Calculated properties

O-doped Σ13 (431)[-111] symmetric tilt grain boundary of bcc Mo, interstitial impurity, 3.95 impurity atoms per nm² by PBEsol + Landauer transport (remark: the same calculation in r2SCAN missed its lab check on pure metals' clean boundaries; may not be converged) => excess specific resistance relative to the clean boundary 0.118 fΩ m², area-normalized resistance 0.889 fΩ m², mean probability of electron backscattering at the interface 52.1 %, G/A (Landauer) 0.5864 ×10¹⁵ S/m²
interstitial C at the asymmetric 53° grain boundary (12 -10 -2 3)/(-4 -6 10 13) in hcp Ru, site ranked 117 of 123 from the most stable by a learned potential, 0.77 solute atoms per nm² by r2SCAN + Landauer transport (remark: this method missed its lab check on pure metals' clean boundaries) => excess specific resistance relative to the clean boundary 0.016 fΩ m², area-normalized resistance 0.803 fΩ m², mean R for electrons entering the boundary from the (12 -10 -2 3) grain 52.4 %, mean R for electrons entering the boundary from the (-4 -6 10 13) grain 59.6 %, G/A (Landauer) 0.6976 ×10¹⁵ S/m²
Si at the Σ3(112)[1-10] symmetric tilt GB in fcc Cu, substitutional at Cu site, 3.19 solute atoms/nm² by LAK + Landauer transport (remark: the same calculation in r2SCAN missed its lab check on pure metals' clean boundaries; may not be converged) => excess specific resistance relative to the clean boundary 0.152 fΩ m², area-normalized resistance 0.261 fΩ m², mean probability of electron backscattering at the interface 22.7 %, G/A (Landauer) 0.8691 ×10¹⁵ S/m²